r²SCAN gives K2NiF4-type Ca2SiO4 [I4/mmm] (+1.5% shear strain between [001] and [100]) (remark: without LO-TO splitting) a highest phonon wavenumber at q = 0 (without LO–TO splitting) of 742 cm^-1. PBEsol gives Ag₂Al₂STeSe₂ [C2] (-0.5% biaxial strain in the (001) plane) (remark: without LO-TO splitting) a highest phonon wavenumber at q = 0 (without LO–TO splitting) of 409 cm^-1.